Computed values

compound	symmetry	system	theory	result
crystalline pyrazine (C4H4N2)	-	(110) surface plane	r2SCAN+rVV10	surface energy per unit area 0.13 J/m^2
orthorhombic Zr2Co2Zn(011) slab	Immm	-	r2SCAN	electron work function 3.59 eV
monoclinic CaSbO2I	P21/m	-	r2SCAN+rVV10	net spin moment 0.00 μB/atom
orthorhombic PrAu2Al	Pnma	-	r2SCAN	G 29 GPa; modulus of elasticity 78 GPa